{"compound": "TiSeTe", "space_group": "P3m1", "system": "sheet, 3 layers", "method": "LDA", "DOS near EF (about ±0.2 eV) [states/eV per atom]": 0.436}
{"compound": "Cu2Sb2Se5", "space_group": "P-3m1", "system": "sheet, 1 layer", "method": "PBE+D3(BJ)", "DOS near EF (about ±0.2 eV) [states/eV per atom]": 0.595}
{"compound": "(010)-oriented orthorhombic palladium monosilicide surface", "system": "d_slab = 8.7 Å", "method": "PBE", "DOS near EF (about ±0.2 eV) [states/eV per atom]": 0.417}
{"compound": "Hf4Al2CN", "space_group": "P-3m1", "system": "(11-20) surface, 8.0 Å film", "method": "PBEsol", "DOS near EF (about ±0.2 eV) [states/eV per atom]": 0.636}
{"compound": "Ni2Cu3", "space_group": "C2/m", "method": "r2SCAN+rVV10", "remark": "doubtful", "DOS near EF (about ±0.2 eV) [states/eV per atom]": 0.686}
{"compound": "(110)-oriented beta′-CuZn surface", "system": "d_slab = 6.3 Å", "method": "revPBE+D3(BJ)", "DOS near EF (about ±0.2 eV) [states/eV per atom]": 0.372}
{"compound": "Fe₂PBr", "space_group": "P4mm, no. 99", "method": "PBE+rVV10L", "DOS near EF (about ±0.2 eV) [states/eV per atom]": 0.632, "average Fermi velocity [10⁵ m/s]": 2.540, "degree of spin polarisation around EF [%]": -21.70, "maximum site-projected spin moment [μ_B]": 2.177}
{"compound": "PtNiSi₂", "system": "slab cut parallel to the (010) plane, thickness: approx. 11 Å, indexing: ordered cell, substitution: Al for outermost Si", "method": "LDA", "DOS near EF (about ±0.2 eV) [states/eV per atom]": 0.436}
{"compound": "CrMoCN", "space_group": "P3m1, no. 156", "method": "r2SCAN", "remark": "doubtful", "DOS near EF (about ±0.2 eV) [states/eV per atom]": 0.503, "average Fermi velocity [10⁵ m/s]": 4.059}
{"compound": "(100)-oriented Ti₂PtNiSi₂ surface", "space_group": "Pmn2₁, no. 31", "system": "d_slab = 3.7 Å", "method": "PBEsol", "DOS near EF (about ±0.2 eV) [states/eV per atom]": 0.883}
{"compound": "(001)-oriented Ni₃In₂Bi₂ surface", "space_group": "C2/m, no. 12", "system": "d_slab = 10.2 Å", "method": "r2SCAN", "DOS near EF (about ±0.2 eV) [states/eV per atom]": 0.457}
{"compound": "(100)-oriented TaNbN surface", "space_group": "P4/nmm, no. 129", "system": "d_slab = 4.7 Å", "method": "PBE", "DOS near EF (about ±0.2 eV) [states/eV per atom]": 0.802}